Simulation summary

| crystal | system | functional | remark | result |
|---|---|---|---|---|
| bare h-La2O3(0001) | surface O atom (bonded to 3 La, and to C of the adsorbate; 0.5 Å above the adsorbate-free surface's top heavy atom) beside intact adsorbed acetic acid, at a coverage of 0.83/nm² | r²SCAN ΔSCF on r²SCAN+rVV10 geometries | its lab check passed, but had no case like this; the substrate's O line converged slowly; at best metastable, as a reacted form is lower | O 1s BE shift from the substrate line (initial-state part only) 1.17 eV |
| amorphous SiO2 with a surface OH density of 4.1 nm⁻² | O atom (in C2H5OSb; bonded to C and Sb) of the adsorbed product of the step O-H* + O-Sb(OEt)2* → (O)2Sb(OEt)* + EtOH (earlier: Sb(OEt)3 binds at O-H and loses OEt as EtOH), at a coverage of 0.69/nm² | r²SCAN ΔSCF on r²SCAN+rVV10 geometries | not checked against measurements; one small patch, and a learned potential made the glass; the surface is metastable, as it has a lower form; the product may have lower forms | initial-state part of the O 1s shift (relative to O bonded to C and Sb in gaseous Sb(OEt)3) 0.64 eV |